PET-OMAD-S (machine-learned potential) predicts that Ba$_2$BiI (R$\bar{3}$m) has a Voigt–Reuss–Hill shear modulus of 10.95 GPa, a modulus of elasticity (Hill average) of 27.60 GPa, a single-crystal elastic constant C11 of 37.99 GPa, a single-crystal elastic constant C12 of 12.90 GPa, a single-crystal elastic constant C13 of 13.13 GPa and a single-crystal elastic constant C33 of 23.27 GPa.